Computed values

## Zn2SSe in P3m1, (11-20) surface, 3.9 Å film
PBE results
ionization energy: 6.16 eV

## low quartz (silicon(IV) oxide), (0001) face, d_slab = 7.3 Å
HSE06@PBE results
ionization energy: 9.87 eV
measured: SiO2 (amorphous): ionisation energy 9.4 eV

## WMoS4 in C2/m, free-standing 2D crystal, 1-layer-thick film
PBE results
ionization energy: 5.90 eV

## Sr2Ca2Bi2O in Imm2, (100) face, d_slab = 9.6 Å
PBEsol results
ionization energy: 2.97 eV

## aluminium nitride, free-standing 2D crystal
r2SCAN results
ionization energy: 5.55 eV

## PbSiGe2 in R3m, (11-20) face, d_slab = 4.2 Å
PBEsol results
ionization energy: 4.71 eV

## gallium monosulfide, neutral sulfur vacancy defect (Vac_S) in a sheet, simulation box of 36 atoms
PBE+D3(BJ) results
ionization energy: 5.78 eV

## SnBiSbTe4 in R3m, free-standing 2D crystal, 2-layer-thick film
rev-vdW-DF2 results
remark: doubtful
ionization energy: 4.93 eV

## GeBi2Te4, free-standing 2D crystal, in-plane strain εxx = εyy = +1%
PBE results
remark: doubtful
ionization energy: 5.22 eV

## magnesium dicarbide in I4/mmm, (001) face, d_slab = 11.2 Å
SCAN results
ionization energy: 7.08 eV

## Ge3SSeTe in Cm, (010) face, d_slab = 6.0 Å
RPBE results
ionization energy: 4.97 eV

## MgZnO2 in P3m1, (11-20) face, d_slab = 8.2 Å
HSE06@PBE results
ionization energy: 7.21 eV

## TiSnS4, (110)-oriented film, ≈8-Å-thick layer, indices in the ordered crystal's lattice basis
PBEsol results
ionization energy: 6.09 eV

## CdAs in Pbca, (010) face, d_slab = 11.7 Å
PBE results
ionization energy: 4.59 eV

## Cd2HgF6 in Immm, (100) face, d_slab = 5.8 Å
PBE+D3 results
ionization energy: 6.66 eV

## Ga5P3As2 in I-4m2, (100) face, d_slab = 5.9 Å
r2SCAN results
ionization energy: 5.41 eV